First-principles data

We ran GGA-PBEsol on the band of the antisymmetric In-C stretch of CH3 bonded to In (one mode per cell) at the reacting site after the step Hf-O-H* + InMe3 → Hf-O-InMe2* + CH4 (earlier: HfCl4 binds at O-H and loses Cl as HCl, then H2O replaces the grafted group's Cl with OH, releasing HCl (three times)) on hydroxylated α-cristobalite SiO2(101) (single silanols, 4.9 OH/nm²) (A_cell = 1.6 nm²) (remark: such values missed their lab check in r2SCAN+rVV10; noisy force constants; the product may have lower forms) and found that its harmonic frequency is 534 cm^-1.